Calculated properties

We ran DFT-r2SCAN on LaPt2ZnSi in P4/nmm and found that its computed band gap is 0.00 eV. When a strontium substitutional on silver (SrAg) in Ag2SnTeS2 in Imm2 is calculated with r2SCAN+rVV10 with HSE06 band edges, the ε(+1/0) − Ev is 0.93 eV and the Ec − ε(+1/0) is 0.01 eV. We ran r2SCAN with HSE06 band edges on a native fluorine interstitial (F_i) in trigonal potassium hexafluorogermanate and found that its zero-phonon line (ZPL) for electron capture at q = 0 is 4.54 eV, its dFC (electron capture, initial charge state 0) is 2.26 eV, its Eem (radiative e⁻ capture, initial charge 0) is 2.27 eV and its emission FWHM at 300 K for electron capture in charge state 0 is 0.91 eV. When interstitial O in Sr6TiO8 in Fm-3m (in the growth that favours it most) is calculated with r2SCAN with HSE06 band edges, the E_form (EF at midgap) is 1.00 eV.